First-principles data

- Zr(OH)4(H2O)2 + C6H6O3 = Zr(C6H5O3)(OH)3(H2O) + 2 H2O (aqueous), ligand, in any protonation state: maltolate: LC-ωPBE-D3(BJ)/SMD//B3LYP-D4 with no outer waters (remark: not checked against measurements, and ωB97M-V/SMD's mean absolute error on binding constants is 9.3 log units) decadic logarithm of Keq at 25 °C 8.9
- zinc-blende GaP, N_P-V_Ga complex, charge -1, spin 1, about C3v symmetry, nucleus: Ga with 4 P at 2.36 to 2.39 Å, 2.36 Å from the atom with the most spin, mean of 6 alike: DFT-HSE06 atomic spin population (Voronoi partitioning) 0.019 electrons, PAW-sphere s spin population of the atom -0.001 electrons, p-orbital spin population in the atom's PAW sphere 0.009 electrons, d-orbital spin population in the atom's PAW sphere 0.009 electrons
- amorphous InGaZnO_x (In/Ga/Zn molar ratio 2/3/1), O atom (bonded to 2 In and 1 Ga; 2.57 Å from the defect) at an O vacancy with one H 5.5 Å away (charge +1; as H on metal; the missing O was bonded to 1 In and 2 Ga; the metals nearest to the vacant site are Ga at 1.8 Å, Ga at 2.1 Å, In at 2.3 Å, Ga at 2.8 Å and Ga at 3.3 Å): LAK on r2SCAN geometries (remark: such values missed their lab check; a learned potential made the glass) ¹⁷O QCC (C_Q) 3.69 MHz
- HBr-dosed m-ZrO2(-111), initially clean, at an uptake of 10.5 HBr nm⁻², cell area 1.33 nm²: r2SCAN+rVV10 (remark: a rebuilt layer, which a real surface needn't reach) back bonds broken per computational cell 6
- Hf0.5Zr0.5O2 (polar orthorhombic, Pca2_1) with Ca on 3.12% of cation sites and O-site vacancies of which 1.56% of O sites are compensating and 1.56% uncompensated, 0 GPa, Zr16Hf15CaO62 quasirandom supercell, single configuration, single domain, 1-axis on the long axis, 3-axis on the polarization vector as defined from cubic fluorite: r2SCAN+rVV10 (remark: not checked against measurements) piezoelectric strain coefficient d33 -1.8 pm/V, piezoelectric strain coefficient d31 -1.4 pm/V, piezoelectric strain coefficient d32 -2.2 pm/V, piezoelectric strain coefficient d15 -0.4 pm/V, piezoelectric strain coefficient d24 9.3 pm/V, thin-film piezoelectric coefficient d33,f along c, substrate-clamped -2.97 pm/V
- reaction Ni(CH2CHCH2)(Cp)* → Ni(cyclo[CCHCHCHCH])(CH2CHCH2)* + H* on Si-terminated NiSi2(111) precovered with 15.6 Ni per nm², A = 1.15 nm²: RPBE//rev-vdW-DF2 (remark: it binds differently on the clean surface) TS energy shift, covered minus clean surface, gas-referenced -0.05 eV
- acetic acid adsorbed on α-cristobalite SiO2(101) with 4.9 Si-H per nm², adsorbed without dissociation, 0.61/nm²: r2SCAN+rVV10 (remark: not checked against measurements; at best metastable, as a reacted form is lower in r2SCAN+rVV10) E_ads (negative for stable adsorption) -0.41 eV
- BN (space group F-43m, No. 216), Mg_B-H_i complex, charge +1, spin 1/2, about Cs symmetry, nucleus: N with 4 B at 1.55 to 1.57 Å, 2.36 Å from the atom with the most spin, mean of 2 alike: r2SCAN on HSE06 geometries (remark: probably depends on the cell's size; in a test radical the isotropic part was over 25% off the all-electron value) ¹⁴N isotropic hyperfine coupling constant 4.11 MHz, ¹⁴N dipolar HFCC A_dip (A∥ = A_iso + 2A_dip) 3.14 MHz
- near-interface Si dangling-bond defect backed by one Si and two O in SiO2 on Si(001) (model 2), 0.9 Å into the amorphous SiO2 from interface 1, total charge 0, reaction: Si-H + H2S → Si-SH + H2: r2SCAN+rVV10 (remark: one path at one site in one model; not checked against measurements) forward reaction barrier 1.66 eV, activation energy for the reverse reaction, Ea,r 1.31 eV, energy of the final state relative to the initial state 0.36 eV
- wurtzite ZnO, Mg_Zn-Si_Zn complex, charge +2, Cs symmetry, local vibrational mode: the 9th highest of 9 found about its light atoms, in a phonon gap: DFT-r2SCAN (remark: its lab check passed, but had no case like this; further local modes may be missing) ν_harm 292 cm^-1, harmonic wavenumber ν̃ of the ²⁶Mg-labelled defect (²⁶Mg replacing ²⁴Mg) 290 cm^-1
- Ta4N3 (space group I4/mmm, No. 139), interstitial silicon diffusion, vacancy-ordered rock-salt structure: DFT-r2SCAN Bader charge on Si at the saddle point -0.48 e, magnetic moment of Si at the transition state 0 μB, V_rel (saddle point) 20.2 Å³, shortest Si-N interatomic distance at the saddle point 1.77 Å
- amorphous InGaZnO_x (In/Ga/Zn molar ratio 1/3/2), Ga atom (bonded to 4 O at 1.83 to 1.89 Å) (the higher in coupling of 2 such), quenched structure 8, no defects: DFT-r2SCAN (remark: such values missed their lab check; a learned potential made the glass) ⁷¹Ga quadrupolar coupling constant C_Q 13.3 MHz, quadrupolar asymmetry parameter ηQ 0.11
- Ru(0001), with a full layer of H in fcc hollows, C atom (in a molecule with no bond to the surface; bonded to 3 H and In; one of 3 alike) of intact adsorbed InMe3, coverage 0.99 per nm²: PBEsol ΔSCF on r2SCAN+rVV10 geometries (remark: its lab check passed, but had no case like this) C 1s binding energy (referenced to the Fermi level, calibrated to one measured line) 282.76 eV
- CH3OH* → CH3* + OH* on CH2CHCH2-precovered Ir(211) (1.8 CH2CHCH2/nm²), A = 1.09 nm²: rev-vdW-DF2 (remark: this method missed its lab check on clean surfaces' barriers) activation energy from the adsorbed reactant 1.45 eV, reverse reaction barrier with respect to separately adsorbed products 2.54 eV, transition-state level on the energy profile, with the gas-phase reactant as zero 0.71 eV, TS energy shift, covered minus clean surface, gas-referenced 0.15 eV
- amorphous InGaZnO4 with 6.9 OH groups/nm², C atom (in a molecule with no bond to the surface; bonded to O and Mo; one of 6 alike) of intact adsorbed Mo(CO)6, adsorbed at an areal density of 0.86/nm²: r2SCAN ΔSCF on r2SCAN+rVV10 geometries (remark: not checked against measurements; one small patch, and a learned potential made the glass; the surface is metastable, as it has a lower form) C 1s XPS binding-energy shift w.r.t. C bonded to O and Mo in gas-phase hexacarbonylmolybdenum(0) -1.19 eV, initial-state part of the C 1s shift (relative to C bonded to O and Mo in gaseous hexacarbonylmolybdenum) -0.29 eV, final-state (screening) part of the C 1s shift (relative to C bonded to O and Mo in gaseous hexacarbonylmolybdenum) -0.90 eV
- single Al adatom at a close-packed step of fcc Co(100): r2SCAN+rVV10 energy at the lower step edge relative to the terrace -0.743 eV
- (101)[010] symmetric tilt grain boundary in C11b MoSi2, T = 0 K, tension ⊥ GB, fixed transverse cell, 30-site bicrystal, min. width 3.2 Å, GB–GB distance 15 Å, E_cut = 450 eV: RPBE (remark: not checked against measurements; usually a few % past an instability) ideal tensile strength σ_max (peak normal stress) 35.1 GPa
- hydroxylated α-Al2O3(0001) (15.3 bridging OH nm⁻²), reaction O-H* + (O)2Zr(C5H5)(NMe2)* → (O)3Zr(C5H5)* + HNMe2 (later ligand exchange; following O-H* + ZrCp(NMe2)3 → O-Zr(C5H5)(NMe2)2* + HNMe2 and then O-H* + O-Zr(C5H5)(NMe2)2* → (O)2Zr(C5H5)(NMe2)* + HNMe2; the grafted Zr is bonded to three O of the surface), simulation cell of area 1.37 nm²: r2SCAN+rVV10 (remark: the proton has already passed before the step; the saddle may be that of another motion; the starting fragment isn't quite the equation's) zero-point correction to the activation barrier -0.05 eV
- SiO2 layer on the 4H-SiC(11-20) surface, C atom (bonded to 1 C at 1.57 Å and 3 Si at 1.91 to 1.96 Å; 1.7 Å from the defect's centre; 5.2 Å into the 4H-SiC from the interface) at a Si vacancy (charge +1; spin moment 1 μB; 5.3 Å into the 4H-SiC from the interface) in a stack: HSE06 ΔSCF (remark: atoms' shifts narrowly missed their lab check; one small model of the interface; the mean of any spin-split line; atoms move off their sites) C 1s XPS chemical shift from the mean binding energy in the defect-free 4H-SiC interior 1.11 eV
- Pb2ZrTiO6 (space group R3m), Pd on Pb's site, on the 3a site with 9 O neighbours at a mean 2.77 Å: r2SCAN with HSE06 band edges (remark: a lower state may be missing; a further charge may be stable) maximum stable charge state, q_max 1 e, lowest stable charge state -2 e
- wurtzite GaN alloyed with Ca and Ti at 8.33% and 8.33% of the cation sites, respectively, film orientation (0001), 0% biaxial strain, single quasi-random Ga40Ca4Ti4N48 supercell, mono-domain: DFT-r2SCAN (remark: not checked against measurements) piezoelectric modulus e33 1.09 C/m², piezoelectric modulus e31 -0.31 C/m², piezoelectric modulus e15 -0.27 C/m², effective piezoelectric stress coefficient e31,f of a clamped film -0.68 C/m²
- bare Cu(100), W atom (in Cl4W; bonded to 4 Cl, and to 3 Cu of the surface) of the adsorbed product of the step WCl5 → WCl4* + Cl*, coverage 0.99 per nm²: r2SCAN+rVV10 (remark: may be in another magnetic state; the product may have lower forms) bonded W–Cl distance 2.39 Å, smallest r(W–Cu) to a substrate atom 2.31 Å, longest W–Cu bond length to the surface 3.09 Å, vertical distance above the highest heavy atom of the adsorbate-free surface 2.0 Å
- a-InGaO (In:Ga = 1:5), O atom (bonded to 3 Ga; 3.53 Å from the defect) at an O vacancy with two H 4.2 and 7.2 Å away (charge +2; as one H on metal and a hydroxyl; the missing O was bonded to 3 Ga; the metals nearest to the vacant site are Ga at 1.9 Å, Ga at 2.2 Å, Ga at 2.3 Å, Ga at 3.0 Å and Ga at 3.0 Å): DFT-r2SCAN (remark: not checked against measurements; a learned potential made the glass; without the cell's charged background, about 0.2 eV higher per unit of positive charge; with the core hole its sign may differ) initial-state oxygen 1s core-electron binding energy minus its mean value in the film without defects 0.27 eV, ΔEB(O 1s, initial state) with respect to the same site in the defect-free cell 0.13 eV
- gaseous V(O)Et3⁺, doublet, rearranged, cation of: triethyloxovanadium: ωB97X-D3(BJ) zero point energy (ZPE) 5.530 eV